Calculated properties

vdW-DF2 gives cubic Laves phase HfV2 a magnetization M of 0.00 Bohr magnetons per atom.

revPBE+D3 predicts that nickelphosphide (Ni3P) has a magnetization M of 0.00 Bohr magnetons per atom.

vdW-DF2 gives Heusler Pd2TiSn (Fm-3m) a magnetization M of 0.00 Bohr magnetons per atom.

r2SCAN+D4 predicts that α-CoI2 (No. 164) (remark: in its own antiferromagnetic order) has a magnetization M of 0.00 Bohr magnetons per atom.

optB88-vdW gives Ti3SiC2 (P63/mmc) a magnetization M of 0.00 Bohr magnetons per atom.

BLYP gives NbSe3 (No. 11) (remark: it relaxed far from the starting structure) a magnetization M of 0.00 Bohr magnetons per atom.

LDA predicts that VCo3 (P63/mmc) has a magnetization M of 0.00 Bohr magnetons per atom.

revPBE+D3 predicts that CsCl-type RuAl has a magnetization M of 0.00 Bohr magnetons per atom.

BLYP predicts that L12 Ni3Al has a magnetization M of 0.18 Bohr magnetons per atom. In the lab, it shows a saturation moment per atom of 0.0575 μB (L12).

revTPSS gives YNi2B2C (No. 139) a magnetization M of 0.00 Bohr magnetons per atom.

revPBE gives beta1-Ni3Si a magnetization M of 0.00 Bohr magnetons per atom.

BEEF-vdW gives alpha-MnMoO4 (C2/m) (remark: in its own antiferromagnetic order) a magnetization M of 0.00 Bohr magnetons per atom.

HSE06 gives B19 TiPt (No. 51) (remark: in its own antiferromagnetic order) a magnetization M of 0.00 Bohr magnetons per atom.

rev-vdW-DF2 gives Y3Fe5O12 (No. 230) a magnetization M of 0.25 Bohr magnetons per atom. As measured, it has a saturation moment per atom of 0.251 μB (garnet).

revPBE+D3 predicts that alpha-Li2IrO3 (remark: in its own antiferromagnetic order) has a magnetization M of 0.00 Bohr magnetons per atom.

PBEsol predicts that ferroselite (FeSe2) has a magnetization M of 0.00 Bohr magnetons per atom.

HSE06 gives o-LuFeO3 (remark: in its own antiferromagnetic order) a magnetization M of 0.00 Bohr magnetons per atom. Experimentally, LuFeO3 (Pnma) has a saturation moment per atom of 0.0108 μB (orthoferrite, in a saturating field, weak ferromagnetic moment of canted antiferromagnet).

RPBE predicts that inverse Heusler Fe2CoGa has a magnetization M of 1.42 Bohr magnetons per atom. Experiment gives Fe2CoGa (L2_1, Fm-3m) a saturation moment per atom of 1.27 μB.

HSE06 predicts that CaCu5-type LaNi5 (P6/mmm) has a magnetization M of 0.43 Bohr magnetons per atom.

MS2 gives TiAl3-type TaPd3 a magnetization M of 0.00 Bohr magnetons per atom.

PBE0 predicts that Bi3FeMo2O12 (No. 15) (remark: in its own antiferromagnetic order) has a magnetization M of 0.00 Bohr magnetons per atom.

r2SCAN+U predicts that green phase BaTm2CuO5 (remark: in its own antiferromagnetic order; 4f moments left out) has a magnetization M of 0.00 Bohr magnetons per atom.

r2SCAN0 gives C15 LaRu2 (No. 227) a magnetization M of 0.73 Bohr magnetons per atom.

HSE06+D3 gives A15 Cr3Ir (remark: in its own antiferromagnetic order) a magnetization M of 0.00 Bohr magnetons per atom.

RPBE gives CoBr2 (No. 164) (remark: in its own antiferromagnetic order) a magnetization M of 0.00 Bohr magnetons per atom.

BEEF-vdW predicts that L21 Pd2HfIn has a magnetization M of 0.00 Bohr magnetons per atom.

LAK gives alpha-KYbW2O8 a magnetization M of 0.08 Bohr magnetons per atom.

HSE06+D3 predicts that h-YMnO3 (No. 185) has a magnetization M of 0.27 Bohr magnetons per atom. In the lab, YMnO3 (hexagonal, P63cm) shows a saturation moment per atom of 0.04 μB (in a saturating field, average per Mn over oxygen-deficient strained film on Al2O3 with coexisting ferromagnetic and antiferromagnetic regions, SQUID magnetometry).

HSE06+D3 gives GdB6 (No. 221) (remark: in its own antiferromagnetic order) a magnetization M of 0.00 Bohr magnetons per atom.

HSEsol gives Fe2MnGa (No. 225) (remark: in its own antiferromagnetic order) a magnetization M of 0.00 Bohr magnetons per atom.

revTPSS predicts that Na2Ti2Sb2O (No. 139) has a magnetization M of 0.06 Bohr magnetons per atom.

PBE gives Cu4O3 (No. 141) (remark: in its own antiferromagnetic order) a magnetization M of 0.00 Bohr magnetons per atom.